Calculated properties

According to DD-RSH-CAM with spin-orbit coupling, Li4BiInO6 [C2] has a calculated E_g^dir − E_g (DD-RSH-CAM) of 0.15 eV.
According to DD-RSH-CAM with spin-orbit coupling, monoclinic Sr₂SiO₄ has a calculated E_g^dir − E_g (DD-RSH-CAM) of 0.03 eV.
According to DD-RSH-CAM with spin-orbit coupling, CuCdAlTe3 [Cm] has a calculated E_g^dir − E_g (DD-RSH-CAM) of 0.00 eV.
At the DD-RSH-CAM with spin-orbit coupling level, cubic SnWO₄ shows a calculated E_g^dir − E_g (DD-RSH-CAM) of 0.00 eV.
At the DD-RSH-CAM with spin-orbit coupling level, InSe3 [P1] shows a calculated E_g^dir − E_g (DD-RSH-CAM) of 0.06 eV.
At the DD-RSH-CAM with spin-orbit coupling level, orthorhombic BaLaCuTe₃ [Cmcm, No. 63] shows a calculated E_g^dir − E_g (DD-RSH-CAM) of 0.36 eV.
According to DD-RSH-CAM with spin-orbit coupling, monoclinic Pb₃TiO₅ [P2₁, No. 4] has a calculated E_g^dir − E_g (DD-RSH-CAM) of 0.29 eV.
At the DD-RSH-CAM with spin-orbit coupling level, B1 CaPo shows a calculated E_g^dir − E_g (DD-RSH-CAM) of 0.42 eV.